Computed values

r²SCAN run on Lu2CTe [R-3m] finished: E_form = -1.03 eV atom⁻¹
r²SCAN run on pyrochlore scandium digermanate finished: E_form = -2.77 eV atom⁻¹
r²SCAN+rVV10 run on Ce2Y4Zr3O14Cl2F2 [P-3m1] finished: theoretical density = 5.54 g/cm3, atomisation energy per atom = 7.04 eV atom⁻¹
r²SCAN run on NiIr2Ga2Ge2 (nickel iridium gallium germanide) [P4/mmm] finished: theoretical density = 11.88 g/cm3, atomisation energy per atom = 4.82 eV atom⁻¹, electronic DOS g(E_F) = 0.509 per eV per atom